First-principles data

At the HSE06 hybrid DFT level, a defect pair of gallium on the aluminum site and lanthanum on the aluminum site in corundum (Al2O3) (lowest-energy structure taken separately for each charge) (remark: the supercell may bias an open shell's anisotropy; its two charges lie on unlike sites or axes; not checked against measurements) shows a transition level above the valence band top at a hydrostatic volume change of -1.5% (+1/0) of 0.832 eV, a transition level above the valence band top at a hydrostatic volume change of +1.5% (+1/0) of 0.858 eV, a transition level above the valence band top at -2% biaxial strain in the (001) plane (+1/0) of 0.881 eV, a transition level above the valence band top at +2% biaxial strain in the (001) plane (+1/0) of 0.625 eV, a transition level above the valence band top at -1% strain under uniaxial stress along [100] in the most favourable orientation (+1/0) of 0.876 eV and a transition level above the valence band top at +1% strain under uniaxial stress along [100] in the most favourable orientation (+1/0) of 0.838 eV.

At the DD-r²SCAN level, mercury on the titanium site in rutile TiO2 (N↑ − N↓ equivalent to 0 μB at q = +2 and 1 μB at q = +1) (remark: one charge is never the lowest (negative U); depends on the cell's size; the host also self-traps holes; from an extrapolated curve; such barriers missed their lab check, and real ones can be far lower) shows a classical capture barrier from the configuration-coordinate curves (hole capture at charge +1) of 0.00 eV.

At the TASK level, an O vacancy near the interface of amorphous Al2O3 on ZnO(11-20) (2.3 Å into the amorphous Al2O3 from interface 2, at a site bonded to 3 Al) (remark: one site in one model; a nearby site is lower; a lower state of another sort isn't counted; not converged with the cell's size; a lower structure may be missing; the same calculation in HSE06 missed its lab check) shows a transition level above valence band of ZnO (+2/+1) of 0.93 eV.

At the r2SCAN meta-GGA level, a defect pair of germanium on the lanthanum site and silicon on the lanthanum site in hexagonal La2O3 (charge 0, atom: Si with 4 O at 1.64 to 1.67 Å, part of the defect) shows a Bader charge of Si (ground state) of 3.18 e.

At the r²SCAN with a full core hole level, an O atom (neighbours Ga at 1.89 Å (which has 4 O), Ga at 1.90 Å (4 O), Ga at 2.00 Å (5 O)) in amorphous gallium-zinc oxide (2:1 Ga:Zn) (quenched sample no. 7, free of defects, convolved with a 1 eV broadening function, energies calibrated on the observed peak of ZnO) (remark: such values missed their lab check; a learned potential made the glass) shows an onset of the O K-edge absorption (where the cross-section reaches 0.25 Mb) of 532.78 eV, a centroid of the O K-edge absorption (over 528 to 548 eV) of 538.51 eV, a peak energy of the O K-edge absorption (1st of 3 peaks) of 534.1 eV, a peak energy of the O K-edge absorption (2nd of 3 peaks) of 537.2 eV and a peak energy of the O K-edge absorption (3rd of 3 peaks) of 540.3 eV.

At the HSE06 hybrid DFT level, an oxygen–yttrium divacancy in bixbyite Y2O3 (charge 0, spin 1/2, on the Y site with 6 O at a mean 2.28 Å, about C1 symmetry, nucleus: Y with 6 O at 2.19 to 2.32 Å, 2.28 Å from the atom with the most spin) (remark: this charge is never the stable one) shows a net spin on the atom (in its Voronoi cell) of -0.010 electrons, a net s spin on the atom (in its PAW sphere) of -0.002 electrons, a net p spin on the atom (in its PAW sphere) of -0.006 electrons, a net d spin on the atom (in its PAW sphere) of -0.011 electrons and a net f spin on the atom (in its PAW sphere) of 0.001 electrons.

At the HISS level, a V_O–2H complex near the HfSiO4/Si(001) interface (interface 1 (upper Si(001) against HfSiO4) + 0.4 Å into a-HfSiO4) (remark: one site in one model; its depth differs with its charge; not checked against measurements) shows a passivation reaction energy (negative if exothermic) exchanging atoms with H2 molecules (Fermi level at mid-gap of Si) of 0.00 eV.

At the r²SCAN-D4/SMD//B3LYP-D4 level, hydrolytic cleavage of the tin–oxygen bond of the SnO2 model compound SnF3-OSn(OH)3 by H3O⁺ in aqueous acid (3 extra explicit H2O, [etchant] = 1 M, hydrolysis pathway) (remark: this method missed its lab check; the change with temperature is unreliable; the metal has fewer neighbors than in many solids, so may react far more easily than its film; the metal may hold too few waters; ωB97M-V's barriers on metals are below measured ones; forms with a further bridge, which can be much lower, were left out) shows a log10 of the Eyring rate per bond in s⁻¹ (80 °C, 1 mol/L of etchant) of 3.4 and a log10 of the Eyring rate per bond in s⁻¹ (160 °C, 1 mol/L of etchant) of 5.1.

At the DFT (PBEsol) level, polar orthorhombic (Pca21) HfO2 with In on 6.25% of the cation sites and compensating vacancies on 1.56% of the O sites ((111) film at 0% biaxial strain, one quasi-random Hf30In2O63 cell, uniform polarization reversal with the polar and spacer layers swapping roles) (remark: not checked against measurements) shows an energy of the reversed state relative to the start, with the dopants left in place of 9.1 meV per formula unit and a spontaneous polarization (half the charge switched along c) of 50.5 μC/cm².

According to PBE0-D3(BJ)/SMD//B3LYP-D4, the aqueous reaction HOCl + [SiH2(OH)(BH3)]⁻ → HCl + [SiH2(OH)(OBH3)]⁻ (undissociated molecules at 1 mol/L in pure water, no explicit solvent) (remark: checked against only a few measurements; continuum solvation is poor at so high a charge) has a Gibbs energy of reaction at 25 °C of -374.0 kJ/mol.

At the B3LYP-D4/C-PCM level, the third transition state in the aqueous cleavage of the In-O bond of [In(OH)3-OSi(OH)3]⁻ (a cluster model of a silicate of In) by HF2⁻ (3 further explicit waters, etchant at 1 mol/L, a path on which the metal first binds the new group; at this point: In-O breaks and 2 H transfers) (remark: continuum solvation is poor at so high a charge) shows a In-O distance (bond to the leaving group) of 2.441 Å and a magnitude of the imaginary frequency of 1134 cm-1.

At the ωB97M-V//ωB97X-D3(BJ) level, the product complex of the gas-phase protolysis Hf(CH3O)3F + HF → Hf(CH3O)2F2 + CH3OH (singlet) (remark: not checked against measurements) shows an enthalpy at 298 K relative to the separated reactants of -111.8 kJ/mol.

According to B2GP-PLYP-D3(BJ)//ωB97X-D3(BJ), the gas-phase dissociative ionization e⁻ + NbCl5(NHMe2) → NbCl5⁺ + HNMe2 + 2 e⁻ (remark: not checked against measurements) has a thermochemical threshold energy at 0 K of 11.43 eV.

According to HISS, Al2SiO5/GaN(0001) interface with a nearby oxygen vacancy (1.1 Å into the amorphous Al2SiO5 from interface 2, the N face, (000-1), of GaN against Al2SiO5, total charge 0, reaction: among the atoms of the O vacancy + H2, a step that breaks Al-Si and H-H and forms Al-H, Al-H, Al-H, O-Si and Si-H) (remark: one path at one site in one model; a more direct path may be much lower; not checked against measurements) has a forward barrier of 2.06 eV and a reverse barrier of 2.31 eV.

At the optB88-vdW//rev-vdW-DF2 level, C2H5 adlayer/Al-terminated D0₂₃-ZrAl3(110) (1.47 nm² of surface per periodic cell) (remark: not checked against measurements; the surface itself rearranges) shows a mean formation energy per adsorbate (8.2 per nm², against CH4(g) and H2(g)) of 1.33 eV.

According to PBEsol on HSE06 geometries, Cd on Ga's site next to F on N's site in wurtzite GaN [P63mc] (charge 0, spin 1/2, about C1 symmetry, nucleus: Ga with 3 N at 1.94 to 1.96 Å, with the most spin) (remark: this charge is never the stable one) has a quadrupole coupling eQVzz/h of ⁶⁹Ga of 41.0 MHz and a net spin on the atom (in its Voronoi cell) of 0.256 electrons.